Q: What does r²SCAN give for IrMgRuSb in P4/nmm?
A: The formation energy is -0.2 eV per atom.

Task: estimate the r2SCAN+rVV10 result for RbPbCl3 in P4/mbm.
Answer: formation energy -1.8 eV per atom

Q: What does r²SCAN give for Ba₂MoO₆W in Fm3̄m (spin polarization neglected)?
A: The formation energy is -2.6 eV per atom.

Q: What does r2SCAN+D4 give for N₂O₄S₄ in P1̄ (spin polarization neglected)?
A: The formation energy is -0.3 eV per atom.

Task: estimate the r2SCAN+rVV10 result for AsCl₄GaHg₃S in P6₃mc.
Answer: formation energy -0.8 eV per atom

Task: estimate the r2SCAN+D4 result for Ti2NbSbTe5 in Cm.
Answer: formation energy -0.6 eV per atom

Task: estimate the HSE06+D3 result for F₂Hg₃Se₂ in I2₁3.
Answer: formation energy -0.9 eV per atom

Q: What does r2SCAN+D3 give for I in I4/mmm?
A: The formation energy is 0.2 eV per atom.

Task: estimate the r2SCAN+rVV10 result for delafossite CuN₂Nb.
Answer: formation energy -0.6 eV per atom

Task: estimate the GGA-PBE result for EuAsTe in Pnma.
Answer: formation energy -1.0 eV per atom

Q: What does r²SCAN give for BNi₈ in Fm3̄m?
A: The formation energy is 0.0 eV per atom.

Q: What does r²SCAN give for Fe₂O₄Sr in Cmcm?
A: The formation energy is -2.0 eV per atom.

Task: estimate the GGA-PBE result for Co₂Hf₂O₁₁Ta₂ in P1̄.
Answer: formation energy -2.5 eV per atom

Q: What does r2SCAN+rVV10 give for AlNaNi₂O₆ in Cmcm?
A: The formation energy is -1.7 eV per atom.

Q: What does r2SCAN+rVV10 give for NaB3O5 in C2/c?
A: The formation energy is -2.6 eV per atom.
Measurements on Na2B6O10 (phase not stated) find a formation enthalpy of -4580.6 kJ/mol.

Q: What does r²SCAN give for Fe6Ge2P in P-62m?
A: The formation energy is -0.1 eV per atom.

Q: What does r²SCAN give for Au₂CsRb in C2/c?
A: The formation energy is -0.3 eV per atom.

Task: estimate the GGA-PBE result for Fe2CoB in I-4.
Answer: formation energy -0.2 eV per atom

Task: estimate the r2SCAN+U result for AlCrF₆Na in P4₂nm.
Answer: formation energy -3.3 eV per atom

Task: estimate the r²SCAN result for Be₃Co in P6₃/mmc.
Answer: formation energy -0.2 eV per atom

Q: What does r2SCAN+D4 give for CuI₂ in C2/m?
A: The formation energy is -0.1 eV per atom.

Q: What does r²SCAN give for Ca₄In₆Ni₇ in Im3̄m?
A: The formation energy is -0.2 eV per atom.

Q: What does r2SCAN+U+rVV10 give for CoI₂ in I4̄2d?
A: The formation energy is -0.3 eV per atom.
In the lab, CoI2 (hexagonal, P-3m1) shows a formation enthalpy of -85.8 kJ/mol (298 K).

Task: estimate the r²SCAN result for NaCo2Se2 in P-3m1.
Answer: formation energy -0.5 eV per atom

Task: estimate the GGA-PBE result for Li7Sb2 in P-3m1.
Answer: formation energy -0.5 eV per atom

Task: estimate the r2SCAN+U result for KSrCo2O4 in I-4.
Answer: formation energy -1.7 eV per atom

Task: estimate the r²SCAN result for CoLi₅N₂ in P6/mmm.
Answer: formation energy -0.4 eV per atom

Q: What does r2SCAN+rVV10 give for BrO₂U in Cmcm?
A: The formation energy is -2.9 eV per atom.

Task: estimate the GGA-PBE result for NdS₆Ta₃ in R32.
Answer: formation energy -1.4 eV per atom

Q: What does r2SCAN+rVV10 give for AsCuHg₂Se₄ in Cm?
A: The formation energy is -0.2 eV per atom.

Task: estimate the GGA-PBE result for KNi2Te3 in P-3m1.
Answer: formation energy -0.4 eV per atom

Q: What does r2SCAN+U give for InCrF6 in Imma?
A: The formation energy is -2.9 eV per atom.